DFT results

According to DFT (PBEsol), Ca2HfMoO6 in Fm-3m has a cell volume per atom of 12.7 Å^3/atom.
At the DFT (r2SCAN) level, tetragonal Mg$_2$Ba$_2$Sb$_2$O in I4/mmm, #139 shows a harmonic average of the effective mass of holes over crystal directions of 0.283 m_e.